Simulation summary

| Compound | Space group | System | Functional | Remark | Result |
|---|---|---|---|---|---|
| AuInSn | C2/m | (110) surface, 10.7 Å film | LDA (VWN) | - | density of states within about 0.2 eV of the Fermi energy 0.471 states/eV per atom |
| CuSnO2 | P4mm | 2D slab, 1L | PBE+D3(BJ) | doubtful | density of states within about 0.2 eV of the Fermi energy 0.243 states/eV per atom |
| ordered TiGe0.5Si1.5 | C2 | - | PBEsol | - | density of states within about 0.2 eV of the Fermi energy 0.365 states/eV per atom |
| WC-type CrC (11-20) | - | thickness t = 5.3 Å | PBEsol | doubtful | density of states within about 0.2 eV of the Fermi energy 0.729 states/eV per atom |
| Ni3Pd | - | slab model of the (111) surface, thickness ≈ 8 Å | r2SCAN | - | density of states within about 0.2 eV of the Fermi energy 0.976 states/eV per atom; electron spin polarization in an energy window around E_F -78.27 %; maximum local spin moment 0.914 μ_B |
| ordered PtGe0.5Si0.5 | Pmn2_1 | - | PBEsol | - | density of states within about 0.2 eV of the Fermi energy 0.229 states/eV per atom |
| Ni3Al4 | C2/m | (001) surface, 4.5 Å film | PBEsol | - | density of states within about 0.2 eV of the Fermi energy 0.613 states/eV per atom |
| NbRu3Al2 | Cmmm | - | PBEsol | - | density of states within about 0.2 eV of the Fermi energy 0.364 states/eV per atom |
| PtNiGe2 | Pmn21 | (010) surface, 11.2 Å film | PBE | - | density of states within about 0.2 eV of the Fermi energy 0.377 states/eV per atom |
| ZrFePdSi2 | I-4m2 | - | PBEsol | - | density of states within about 0.2 eV of the Fermi energy 0.575 states/eV per atom |
| ZrPtGe2 (010) | Pmn2_1 | thickness t = 12.5 Å | PBEsol | - | density of states within about 0.2 eV of the Fermi energy 0.522 states/eV per atom |
| AgAl | I41/amd | (001) surface, 6.3 Å film | WC | doubtful | density of states within about 0.2 eV of the Fermi energy 0.434 states/eV per atom |
| full-Heusler LiIrGa2 (110) | - | thickness t = 6.4 Å | LDA | - | density of states within about 0.2 eV of the Fermi energy 0.361 states/eV per atom |
| Cr2Tl | I4/mmm | - | PBEsol | - | density of states within about 0.2 eV of the Fermi energy 0.926 states/eV per atom; average band velocity magnitude at E_F 2.970 10⁵ m/s |
| Sb2POCl | P4/nmm | (100) surface, 5.8 Å film | PBEsol | - | density of states within about 0.2 eV of the Fermi energy 0.185 states/eV per atom |
| TiRuGe | - | slab model of the (001) surface, ≈12-Å-thick layer with the outermost Ti substituted by W, indices in the ordered crystal's lattice basis | rSCAN | - | density of states within about 0.2 eV of the Fermi energy 0.745 states/eV per atom |